Simulation summary

At the r2SCAN level, MgPd6Ag2 (P42/mnm) shows a colour CIELAB (L*) of 82, a colour CIELAB (a*) of 0.00, a colour CIELAB (b*) of 6 and a colour CIELAB (C*) of 6.